r2SCAN+SOC predicts that monoclinic Al₆SbAs₅ (#8) (remark: doubtful: it includes the strain energy of another functional's geometry) has a formation energy of -0.28 eV/atom.
PBEsol gives tetragonal AuInS₂ (#84) a formation energy of -0.33 eV/atom.
PBEsol predicts that monoclinic Ta₂V₄N₃ (#12) has a formation energy of -1.06 eV/atom.
LDA predicts that tetragonal InAl₂GaSb₄ (#82) has a formation energy of -0.14 eV/atom.
PBEsol predicts that monoclinic MgB₂SeS₃ (#8) has a formation energy of -0.59 eV/atom.
r2SCAN predicts that trigonal Nb₃VGa₂C₂ (#156) has a formation energy of -0.61 eV/atom.
PET-MAD-S 1.6 (machine-learned potential) predicts that Pb4S3Te (C2/m) has a formation energy of -0.63 eV/atom.
HSE06 gives rhombohedral Sr₂ZnAl (#160) (remark: doubtful: it includes the strain energy of another functional's geometry) a formation energy of -0.18 eV/atom.
optPBE-vdW gives rhombohedral Sn₂TeS₃ (#166) a formation energy of -0.38 eV/atom.
N12 predicts that Li2HgSiS3Se (Cm) (remark: doubtful: it includes the strain energy of another functional's geometry) has a formation energy of -0.76 eV/atom.
PBEsol gives rhombohedral SrNbO₃ (#167) a formation energy of -2.98 eV/atom.
r2SCAN+D3(BJ)-ATM gives hexagonal Hf₂GaN (#194) a formation energy of -1.25 eV/atom.
PBEsol predicts that orthorhombic Au₂TeSe (#36) has a formation energy of 0.06 eV/atom.
HSE06 predicts that orthorhombic Pb₄SSeTe₂ (#25) has a formation energy of -0.50 eV/atom.
PET-OMat-S (machine-learned potential) predicts that Cd3BeSe4 (R3m) has a formation energy of -0.58 eV/atom.
HSE06 predicts that monoclinic La₂YScO₈ (#8) has a formation energy of -2.95 eV/atom.